Calculated properties

Cl8Hf3Na2 (R3m, #160), +3% biaxial strain in the (11-20) plane by PBE0@PBE → theoretical band gap 1.6 eV